First-principles data

DFT-r2SCAN gives the (1$\bar{1}$0) surface of Ca7 O32 Pt1 Zn24 (No. 1) a surface energy of 0.8 J/m².

DFT-r2SCAN gives the (10-10) surface of Ti5Ga3Al (P63/mcm) a surface energy of 1.7 J/m².

DFT-r2SCAN predicts that the (100) surface of Ba4Zr3TiO12 (I4mm) has a surface energy of 1.1 J/m².

DFT-r2SCAN predicts that the (021) surface of Li2RuO3 (C2/m) has a surface energy of 1.2 J/m².

DFT-r2SCAN gives the (100) surface of Nb1 O32 Pd23 Sr8 (No. 44) a surface energy of 1.5 J/m².

DFT-r2SCAN predicts that the (100) surface of MgHfN2 (I41/amd) has a surface energy of 1.4 J/m².

DFT-r2SCAN predicts that the (110) surface of Mg3Al9O15N (Pm) (remark: may be polar) has a surface energy of 2.2 J/m².

DFT-r2SCAN predicts that the (0001) surface of rhombohedral YOF (R-3m) has a surface energy of 0.5 J/m².

r2SCAN+rVV10 gives the (001) surface of Ag2 Hg1 Se2 Sn1 Te2 (No. 5) a surface energy of 0.4 J/m².

r2SCAN+rVV10 predicts that the (210) surface of Eu3 In1 O1 (No. 221) has a surface energy of 1.0 J/m².

DFT-r2SCAN gives the (100) surface of ordered Sn$_{0.125}$Ge$_{0.875}$O$_{2}$ (No. 47) a surface energy of 1.2 J/m².

r2SCAN+rVV10 predicts that the (110) surface of C2 Ta1 V3 (No. 74) has a surface energy of 3.0 J/m².

DFT-PBEsol gives the (20-1) surface of Cu8Mg4Ge4Te15Cl (Cm) a surface energy of 0.3 J/m².

DFT-r2SCAN predicts that the (001) surface of K2 N2 O5 (No. 1) has a surface energy of 0.1 J/m².

DFT-r2SCAN gives the (10$\bar{4}$) surface of Hf3 Lu4 O12 (No. 2) a surface energy of 1.1 J/m².

r2SCAN+rVV10 gives the (100) surface of orthorhombic potassium sulfocyanide a surface energy of 0.3 J/m².

DFT-PBEsol gives the (105) surface of Pd3Pt2 (I4/mmm) a surface energy of 1.8 J/m².

r2SCAN+rVV10 gives the (01$\bar{1}$5) surface of ordered DySe$_{0.5}$S$_{0.5}$ (No. 160) a surface energy of 1.1 J/m².

r2SCAN+rVV10 gives the (10$\bar{1}$1) surface of Au1 Pd1 (No. 166) a surface energy of 1.9 J/m².

DFT-r2SCAN predicts that the (110) surface of ordered In$_{0.25}$Al$_{0.75}$P (No. 215) has a surface energy of 0.9 J/m².

DFT-r2SCAN predicts that the (10$\bar{1}$1) surface of C1 V3 (No. 182) has a surface energy of 2.8 J/m².

DFT-r2SCAN gives the (10-12) surface of Ta2MnFe3 (P63/mmc) a surface energy of 2.9 J/m².

r2SCAN+rVV10 gives the (001) surface of MgHgSnSe4 (I-4) a surface energy of 0.4 J/m².

DFT-r2SCAN predicts that the (11$\bar{2}$1) surface of N1 Ti6 (No. 162) has a surface energy of 2.3 J/m².